[PBEsol] a single Cu adatom on one layer of pseudomorphic Ru on W(110) (remark: not checked against measurements; a lower route may have been missed; the clean slab's structure differs between functionals; the added element's arrangement is assumed): ΔE_hop, easy direction = 0.635 eV
[HSE06] wurtzite GaN (P63mc), B on Ga's site next to interstitial Be, charge +1, spin 1/2, about Cs symmetry, nucleus: Ga with 4 N at 1.94 to 2.04 Å, 3.29 Å from the atom with the most spin (remark: this charge is never the stable one; the isotropic part lacks core polarization): isotropic hf interaction constant a of ⁶⁹Ga = 311 MHz, Ga-69 dipolar hyperfine constant A_dip (A∥ = A_iso + 2A_dip) = 10.7 MHz
[r²SCAN+rVV10] Ge(111) with a monolayer of H (one on each outermost Ge atom), etch step (*Ge)GeBr3 + Br2(g) → *GeBr + GeBr4(g) (Br2 breaking the last Ge-Ge back bond), 1.25 nm² supercell: shift in the out-of-plane dipole per cell relative to the pre-step surface (positive toward vacuum, after reaction and loss of any volatile product) = 0.21 e Å
[RPBE//rev-vdW-DF2] Al(CH3CH(CH2)CH3)2(N(CH3)2) adsorbed on Al-terminated D023-ZrAl3(110) (remark: the same calculation in rev-vdW-DF2 missed its lab check; some starts fell apart, so it may be short-lived): Ead (negative = bound) = -0.38 eV, ΔEf [Al(s), CH4(g), NH3(g), H2(g) reference] = 8.10 eV